DFT results

Calculations on double perovskite CrFeBi2O6 with r2SCAN+U yield a nearest neighbours (Cr–O) of 1.97 Å, a nearest neighbours (Fe–O) of 1.97 Å and a nearest neighbours (Bi–O) of 2.29 Å.